According to rev-vdW-DF2, an adlayer of CN on Hf/N-terminated HfN(100) (1.03 nm² cell) has a work function at an adsorbate density of 4.9 nm⁻² of 5.39 eV, an average net Bader charge on each adsorbate at 4.9 nm^-2 of -0.76 e, a work function at an adsorbate density of 5.8 nm⁻² of 5.57 eV, an average net Bader charge on each adsorbate at 5.8 nm^-2 of -0.74 e, a work function at an adsorbate density of 6.8 nm⁻² of 6.25 eV and an average net Bader charge on each adsorbate at 6.8 nm^-2 of -0.71 e.